Calculated properties

Compound & Symmetry & Theory & Remark & Result & expt. \\
\hline
F-43m AlAs(100) on F-43m GaAs(100), fit 2 & - & r2SCAN+rVV10 with HSE06 band edges & - & valence offset (film less substrate) -0.613 eV; conduction offset (film less substrate) 0.0611 eV & the interface of AlAs with GaAs: valence band offset 0.535 eV (GaAs's edge is the higher, (001) face); the interface of GaAs with AlAs: conduction band offset 0.29 eV (AlAs's edge is the higher, 300 K) \\
film of cubic HoNiSb (110) on orthorhombic Gd3NbO7 (100) & - & r2SCAN+rVV10 & - & work of separation 1.67 J/m²; shortest distance across 2.14 Å; interface dipole 2.95 eV & - \\
orthorhombic LaRhO3 (100) covered by orthorhombic LaGaO3 (100) & - & r2SCAN+rVV10 with HSE06 band edges & - & valence offset (film less substrate) -1.52 eV; conduction offset (film less substrate) 1.84 eV & - \\
P63mc AlN(10-10) on P-3m1 MgAl2C2(10-11) & - & r2SCAN+rVV10 with HSE06 band edges & - & valence offset (film less substrate) -2.77 eV; conduction offset (film less substrate) 0.345 eV & - \\
ZrSi2N4 & P-3m1 & r²SCAN & - & bulk modulus 99 GPa & - \\
tetragonal InGaAs2 (112) [zincblende (110)] covered by rhombohedral B6P (10-11) & - & r2SCAN+rVV10 with HSE06 band edges & - & valence offset (film less substrate) -0.923 eV; conduction offset (film less substrate) 1.72 eV & - \\
Sc6Sn2N & Fm-3m & r²SCAN & - & energy of formation -0.91 eV/atom & - \\
tetragonal TaRu (111)/monoclinic HfO2 (111) Schottky contact & - & r2SCAN+rVV10 with HSE06 band edges & this method failed a lab check: a barrier's change between two metals on one substrate & electron barrier 1.23 eV; hole barrier 4.44 eV & - \\
Sc2B2O & Amm2 & r²SCAN & - & density 3.44 g/cm³; energy above competing phases 314 meV/atom; cohesive energy 6.22 eV/atom; states at Fermi level 0.31 per eV per atom & - \\
Im-3m Mo(110) on P4/nmm LaOCl(001) & - & r2SCAN+rVV10 & this method failed a lab check: work of separation & work of separation 0.712 J/m² & - \\
film of cubic Si (111) on orthorhombic Si2N2O (010) & - & r2SCAN+rVV10 & - & work of separation 2.44 J/m²; shortest distance across 1.77 Å; interface dipole -0.267 eV & - \\
Fm-3m CaSe(100) on Immm Li2PdO2(001) & - & r2SCAN+rVV10 & - & work of separation 0.439 J/m²; shortest distance across 2.51 Å; interface dipole 0.674 eV & - \\